Computed values

Within r²SCAN on HSE06 geometries, a vacancy of B next to interstitial H in h-BN (space group P63/mmc) (at the measured lattice, charge -1, spin 1/2, about C2v symmetry, nucleus: B with 3 N at 1.39 to 1.47 Å, 1.39 Å from the atom with the most spin, mean of 2 alike) is found to have a C_Q(¹¹B) of 3.64 MHz and a spin-up minus spin-down electron count in the atom's Voronoi cell of -0.006 electrons.